{"formula": "a-InGaZnO4", "case": "H atom (neighbours Zn at 1.72 Å (which has 3 O), In at 1.99 Å (5 O); nearest O at 2.60 and 2.85 Å) at an O vacancy holding one H (charge 0; as H on metal; the missing O was bonded to 3 In and 1 Zn; nearest metals Zn at 1.8 Å, In at 2.2 Å, In at 2.4 Å, In at 2.4 Å and Ga at 3.7 Å)", "xc": "DFT (r2SCAN)", "remark": "a learned potential made the glass; it may ionize in a larger cell; this form is never the stable one in HSE06", "atomic s spin population ρs in the PAW sphere [electrons]": 0.024}